{"formula": "Magnéli phase tetratitanium heptaoxide", "xc": "HSEsol", "spin moment at the Ti site [μB]": 0.63}
{"formula": "titanium(II) bromide", "sg": "#164", "xc": "revPBE+D3", "spin moment at the Ti site [μB]": 0.00}